SiO₂(101) (α-cristobalite, 4.9 single silanols/nm²), band of the O-H stretch of weakly hydrogen-bonded OH bonded to Ru and Si (one mode per cell) at the reacting site after the step Ru(chd)(CO)3 → Ru(chd)(CO)2* + CO (chd = 1,3-cyclohexadiene), 1.6 nm² cell by rev-vdW-DF2 (remark: not checked against measurements; the product may have lower forms) => infrared intensity (per cell, field normal to the surface) 0.0 km/mol
Si(110) surface with all other sites capped by H, band of the Si-H stretch of SiH bonded to three Si (2 modes per cell) beside the reacting site before the step Ge2H6(g) → GeH3* + GeH3* (at two bonded surface atoms (bare Ge and bare Ge)), 1.3 nm² cell by PBEsol (remark: not checked against measurements; rough, from few k-points) => infrared intensity (per cell, summed over both in-plane directions) 160 km/mol
amorphous InGaZnO₄ with a surface OH density of 6.9 nm⁻², band of the Al-Cl stretch of Cl bonded to Al (mixed with the Zn-O stretch of O bonded to Al and two Zn; one mode per cell) at the reacting site after the step O-H* + O-AlCl2* → (O)2AlCl* + HCl (earlier: AlCl3 monomer binds at O-H and loses Cl as HCl), 1.2 nm² cell by PBEsol (remark: not checked against measurements; one small patch, and a learned potential made the glass; other bonds also changed, which the equation doesn't show; the product may have lower forms; less sure, as it couples to atoms that were held) => infrared intensity (per cell, field normal to the surface) 20 km/mol